Simulation summary

* amorphous InGaZnO4 of low density (4.75 g/cm³), Ga atom (bonded to 4 O; 3.49 Å from the defect) at interstitial H (charge -1; as H on metal; nearest metals Ga at 1.5 Å, In at 3.0 Å, Ga at 3.2 Å, Ga at 3.4 Å and Ga at 3.5 Å): r2SCAN (remark: not checked against measurements; a learned potential made the glass; usually not the lowest form at this charge; without the cell's charged background, about 0.2 eV higher per unit of positive charge; with the core hole its sign may differ) Ga 1s BE shift (initial state only) vs. mean Ga BE of the defect-free film -0.14 eV, initial-state Ga 1s core-level binding energy shift relative to the same atom in the defect-free structure 0.03 eV